First-principles data

r2SCAN + Landauer transport predicts that Ag at the Σ7 (321) symmetric tilt boundary with a [-111] tilt axis in fcc iridium (substituted for Ir, areal solute concentration 1.21 atoms/nm²) (remark: this method missed its lab check on pure metals' clean boundaries; may not be converged) has a solute-induced increase in specific grain boundary resistance of -0.006 fΩ m², a RA of 0.749 fΩ m², a mean electron reflectivity of 60.0 % and a Landauer G/A of 0.8009 ×10¹⁵ S/m². PBEsol + Landauer transport gives the Σ7 (111) twist GB in fcc Cu containing Ru (substituted for Cu, areal solute concentration 2.58 atoms/nm²) (remark: the same calculation in r2SCAN missed its lab check on pure metals' clean boundaries; the solute hardly binds there; the solute's site lies off the boundary plane; the solute changed the boundary's structure; may not be converged) a solute-induced increase in specific grain boundary resistance of 0.45 fΩ m², a RA of 0.556 fΩ m², a mean electron reflectivity of 38.3 % and a Landauer G/A of 0.6878 ×10¹⁵ S/m².